First-principles data

P solute at a symmetric Σ11 (113)/[1-10] tilt boundary in BCC Mo, replacing Mo, 3.04 solute atoms per nm²
functional: r2SCAN
closest P-Mo approach: 2.42 Å
Bader charge of the P solute: -1.16 e
Δδn (normal expansion, relative to clean GB): -0.23 Å